clean Ir(111), C atom (bonded to 2 H and 2 C; one of 5 alike) of intact adsorbed (1,5-cyclooctadiene)(ethylcyclopentadienyl)iridium, coverage 0.63 per nm² / r2SCAN ΔSCF on r2SCAN+rVV10 geometries (remark: not checked against measurements; partly dissociated, with a bond stretched by over 18%) / core-level C 1s binding-energy shift (relative to C bonded to 2 H and 2 C in gaseous Ir(EtCp)(cod), a mean over 5 such atoms, after adding the adsorbate-free surface's work function): -0.35 eV / initial-state part of the C 1s shift (relative to C bonded to 2 H and 2 C in gaseous Ir(EtCp)(cod), a mean over 5 such atoms, after adding the adsorbate-free surface's work function): 1.79 eV / final-state (screening) part of the C 1s shift (relative to C bonded to 2 H and 2 C in gaseous Ir(EtCp)(cod), a mean over 5 such atoms, after adding the adsorbate-free surface's work function): -2.14 eV
amorphous InGaZnO4 surface with 6.9 OH groups per nm², band of the Al-O stretch of OH bonded to Al and Zn (mixed with the Al-O stretch of OH bonded to Al and In; one mode per cell) at the reacting site after the step O-AlCl2* + H2O → O-AlCl(OH)* + HCl (earlier: AlCl3 monomer binds at O-H and loses Cl as HCl), 1.2 nm² cell / r2SCAN+rVV10 (remark: one small patch, and a learned potential made the glass; noisy force constants; the product may have lower forms) / Cartesian force constant between the bond's two atoms (along the bond): 13.4 eV/Å² / share of the named motion in the band: 46 %
zinc-blende indium phosphide, Sr_In, charge -1, no free-carrier scattering, 1e20 defects/cm³ / HSE06 (partly with r2SCAN force constants) + T-matrix and Boltzmann transport (remark: the same calculation in r2SCAN missed its lab check on dopants that give free carriers; the defect's scattering is probably a little low) / reduction of the lattice thermal conductivity at 300 K: 67 % / added thermal resistivity at 300 K: 28 m K/kW
CuCl* decomposition into Cu* + Cl* on aluminum-terminated θ-CuAl2(001) with 5.5 Cu per nm² already adsorbed, 1.46 nm² cell / harmonic transition-state theory on r2SCAN+rVV10//rev-vdW-DF2 (remark: the same calculation in rev-vdW-DF2 missed its lab check on clean surfaces' barriers; an adsorbed state may be short-lived; the layer has a lower arrangement that the search missed; the surface itself rearranges; the layer rearranges into a lower form than its reference; a lower path, on which other bonds change too, may exist) / log10 of the forward rate constant in s⁻¹ (200 °C): 9.1 / log10 of the forward rate constant in s⁻¹ (300 °C): 9.7 / log10 of the forward rate constant in s⁻¹ (400 °C): 10.1
HBr/MgO(100) (11.4 molecules nm⁻² adsorbed on the clean surface), removal of one surface atom as H2O(g), 1.41 nm² cell / RPBE//r2SCAN+rVV10 (remark: not checked against measurements; a rebuilt layer, which a real surface needn't reach; an upper bound) / removal energy (at the easiest site found, with any ligands taken from the surface): 0.07 eV
HfSiO4 [I41/amd], Gd on Hf's site, in the growth that favours it most, with chemical potentials relative to the elements of -8.08 eV for Gd and -9.21 eV for Hf / r2SCAN with HSE06 band edges (remark: the guest's 4f shell is frozen; not checked against measurements) / formation energy with Fermi level at valence band top (charge +1): 2.80 eV / formation energy with Fermi level at valence band top (charge -1): 3.23 eV / formation energy with Fermi level in mid gap: -0.39 eV
vacuum-separated HfO2 (101) slab containing 8 cation planes and constructed from the non-centrosymmetric orthorhombic structure (space group Pca2_1), polar axis c, with 1 × (O replaced by 2 Cl) on each face per 36 Å² cell / r2SCAN+rVV10 (remark: not checked against measurements; includes the effect of the field from its faces' net charge; it may have no barrier to the lower form; only metastable) / excess energy per surface area (mean of both faces, relative to the crystal and free HCl and H2O at 0 K): 1.089 J/m² / energy relative to the bulk monoclinic (P21/c) phase and free HCl and H2O at 0 K: 354.0 meV per cation / energy above the lowest structure found for this film: 71 meV per cation
a 5-atom Re cluster on Rh(111), unreacted with the surface / RPBE (remark: the same calculation in r2SCAN+rVV10 missed its lab check) / energy of the heaped or upright form less the flat-lying form: 0.06 eV
densified form of amorphous SiO2, reaction Si-O + HCl → Si-Cl + H-O of one molecule with one Si-O bond, at one 1.63 Å bond picked as typical, with the attacked Si bonded to 4 O, and the leaving O to 2 Si at an angle of 124° to the bond / transition-state theory on r2SCAN+rVV10 (remark: not checked against measurements; the glass is a bond-switching model; the attacked bond doesn't fully break; no tunnelling or back reaction) / log10 of the prefactor in s⁻¹ (including the zero-point term, 900 °C): 12.7
amorphous In-Zn oxide (In:Zn = 1:2), O atom (bonded to 2 In and 2 Zn; 3.68 Å from the defect) at interstitial H (charge +1; as a hydroxyl; nearest metals Zn at 2.5 Å, Zn at 2.5 Å, Zn at 2.7 Å, Zn at 2.7 Å and In at 2.8 Å) / LAK on r2SCAN geometries (remark: such values missed their lab check; a learned potential made the glass) / quadrupole coupling C_Q of ¹⁷O: 2.55 MHz
symmetric Σ5 [001] tilt grain boundary on the (210) plane of CsCl-type RuAl containing Mn in place of Al, 2.51 solute atoms per nm² / r2SCAN + Landauer transport (remark: this method missed its lab check on pure metals' clean boundaries; what a magnetic solute adds depends strongly on the functional; may not be converged) / specific resistance of one spin channel alone (spin up): 3.93 fΩ m² / specific resistance of one spin channel alone (spin down): 4.00 fΩ m²
non-defective Si-O bond near the SiO2-on-GaN(1-100) interface, 1.3 Å into the amorphous SiO2 from interface 1, total charge 0, reaction: Si-O + H2O → Si-OH + H-O / HISS + transition-state theory with a kT/h prefactor (remark: one path at one site in one model; the bonds that change differ from those named; may include a change elsewhere in the stack; not checked against measurements) / log10 of the zero-point-corrected forward rate per second (at 125 °C): -14.6 / log10 of the zero-point-corrected forward rate per second (at 400 °C): -3.1 / log10 of the zero-point-corrected reverse rate per second (at 125 °C): -22.7 / log10 of the zero-point-corrected reverse rate per second (at 400 °C): -7.9
Si_Al-H complex near the a-Al2O3/a-InGaZnO4 interface, 0.9 Å into the amorphous Al2O3 from interface 1 / HSE06 (remark: one site in one model; the passivant doesn't stay bonded at the defect; this method missed its lab check) / isotropic H-1 hyperfine coupling of the atom with the most spin (charge state +1): 1300.9 MHz
monoclinic ZrO2 [P21/c], Cl on O's site next to Ta on Zr's site, charge 0, spin 1, on the O site with 3 Zr at a mean 2.09 Å, about C1 symmetry / DD-PBE0 on HSE06 geometries / net spin on all the Cl atoms: 0.06 electrons / net spin on all the O atoms: 0.50 electrons / net spin on all the Ta atoms: 1.18 electrons / net spin on all the Zr atoms: 0.27 electrons
Cl interstitial in an amorphous Ga-Zn mixed oxide (Ga:Zn = 1:2 by moles of metal), Fermi level at the conduction band minimum, against ½Cl2 / HSE06 (remark: a learned potential made the glass; not checked against measurements) / standard deviation over sites of the formation energy (charge -1): 0.31 eV
tantalum disilicide (TaSi2) [P6222], Re dissolved, rich limits set by the pure elements or spontaneous vacancies, ignoring other compounds / r²SCAN (remark: this method missed its lab check; this route is in doubt) / equilibrium activation energy of diffusion by Ta vacancies, from its most stable site (Ta-rich): 8.99 eV / equilibrium activation energy of diffusion by Ta vacancies, from its most stable site (Si-rich): 7.61 eV